Simulation summary

Compound & Symmetry & Case & Method & Remark & Result & lab value \\
\hline
AlB4N3P2 & Imm2 & germanium substituting for phosphorus, sublattice concentration 1/10 & HSE & - & theoretical width of the largest electronic gap close to E_F 0.823 eV; theoretical gap between the highest occupied and lowest unoccupied levels 0.000 eV & - \\
langasite-type Ca3Al3Si2TaO14 & - & germanium substituting for aluminum, sublattice concentration 1/9 & RS-DDH & - & theoretical width of the largest electronic gap close to E_F 4.039 eV; theoretical gap between the highest occupied and lowest unoccupied levels 2.831 eV; net μ_spin per cell 1 Bohr magnetons; maximum spin magnetic moment on a single atom 0.326 Bohr magnetons & - \\
Al6P3As2Sb & Cm & neutral Sb-on-Al antisite (site 2 of 6), 72-atom cell & HSE & - & theoretical width of the largest electronic gap close to E_F 0.626 eV; theoretical gap between the highest occupied and lowest unoccupied levels 0.626 eV & - \\
Mg2Cd4Se5Te & P3m1 & aluminum substituting for magnesium (next to 3 Se and 1 Te), sublattice concentration 1/8 & HSE & - & theoretical width of the largest electronic gap close to E_F 1.149 eV; theoretical gap between the highest occupied and lowest unoccupied levels 0.000 eV & - \\
SiO2 & P-1 & platinum substituting for silicon (site 1 of 2), sublattice concentration 1/12 & DD-RSH-CAM & doubtful & theoretical width of the largest electronic gap close to E_F 4.994 eV & undoped SiO2 (quartz, P3121): band gap 9.0 eV (approximate) \\
BaPbTi2O6 & Amm2 & neutral oxygen-site vacancy (site 2 of 4), 30-atom simulation cell & r²SCAN & - & theoretical width of the largest electronic gap close to E_F 1.784 eV; theoretical gap between the highest occupied and lowest unoccupied levels 0.402 eV & - \\
ordered Cd0.5Zn0.5S0.125Se0.875 & P3m1 & neutral selenium-site vacancy (site 7 of 7), 48-atom simulation cell & r²SCAN & - & theoretical width of the largest electronic gap close to E_F 1.282 eV; theoretical gap between the highest occupied and lowest unoccupied levels 1.282 eV & - \\
NaHf2N3 & P-3m1 & - & HSE & - & theoretical width of the largest electronic gap close to E_F 2.993 eV; theoretical gap between the highest occupied and lowest unoccupied levels 2.993 eV & - \\